Simulation summary

At the r²SCAN+D3(BJ) level, SiH3BrClF in Pnma shows an energy of formation of -0.6 eV per atom.
According to evGW@r²SCAN, In5Ga3Se7S in P3m1, trigonal (+1.6% biaxial strain in the (0001) plane) has a calculated smallest direct gap of 1.374 eV.
At the rev-vdW-DF2 level, CuC2N3 in Cmcm, orthorhombic (+2.4% shear strain between [001] and [100]) shows an onset of strong absorption (10 per μm) of 2.616 eV, a reflectance at 589 nm of 19.25 %, a refractive index at 589 nm of 2.564, an extinction coefficient at 589 nm of 0.000, a refractive index at 193 nm of 1.504 and an extinction coefficient at 193 nm of 1.274.
At the MACE-MPA-0 (machine-learned potential) level, NbCoSi in Imma, orthorhombic (remark: without LO-TO splitting) shows a top optical phonon of 432 cm⁻¹.
According to MS-PBEl, AgAu3In in P-1, triclinic (remark: doubtful) has a density of states within about 0.2 eV of the Fermi level of 0.284 states/eV per atom.
At the AK13 level, C9H5N in P-1 (at 0.5 GPa) (remark: doubtful) shows a mean electron mass of 4.59 electron masses.
According to HSE06, Co2WSi3 in P-4m2, tetragonal (+0.8% biaxial strain in the (001) plane) has a volume of 13 Å³ per atom.
According to HSE06, V2Pt3 in Cmcm has a calculated band gap of 0.0 eV.
At the PET-OMat-S (machine-learned potential) level, FePt2Ag in P4/mmm, tetragonal shows an elastic constant C44 of 72.30 GPa, a Poisson's ratio (Hill average) of 0.328, a longitudinal speed of sound in a polycrystal of 3.905 km/s, a transverse speed of sound in a polycrystal of 1.975 km/s and an elastic Debye temperature of 265.7 K.
According to PBEsol, Ti3Ag3Au in Cmmm, orthorhombic (-0.8% biaxial strain in the (010) plane) has a net moment of 0.1 μB per atom.
At the PET-MAD-S 1.6 (machine-learned potential) level, CaRhInSn in Cmc21 (at 2 GPa) shows a bulk modulus of 80 GPa.
According to HSE06, In4SnSe8 in R3m, rhombohedral (+3% uniaxial strain along [1-100]) has a calculated smallest direct gap of 0.415 eV.